Computed values

Q: What does r2SCAN, of the electrons alone, at long wavelengths give for BiCdO2I in P21/m?
A: The birefringence is 0.129 and the refraction index is 2.287.

Task: estimate the r2SCAN meta-GGA result for cubic Nb6PtCu in Pm-3.
Answer: magnetic moment per atom 0.00 μB/atom

Task: estimate the r2SCAN meta-GGA result for CuAl2SbSe2 in Cmc21.
Answer: electron effective mass 0.20 m_0

Q: What does r2SCAN+rVV10 give for monoclinic NbWO5Cl in Pm?
A: The E_form is -2.37 eV atom⁻¹.

Task: estimate the DFT (PBE) result for Pd5InSb in P4/mmm.
Answer: volume per atom 17.8 A^3/atom

Q: What does HSE06 hybrid DFT give for tetragonal Na2MgSnTe4 in I-42m?
A: The theoretical VBM–CBM gap is 1.26 eV.

Q: What does r2SCAN meta-GGA give for monoclinic Ga2Te3 (gallium sesquitelluride) in Cc?
A: The volume per atom is 32.1 A^3/atom.

Task: estimate the r2SCAN meta-GGA result for tetragonal Cs2Ti3O7 in P-42_1m.
Answer: density 3.66 g cm⁻³, energy relative to competing phases 44 meV atom⁻¹ and energy of cohesion 5.92 eV atom⁻¹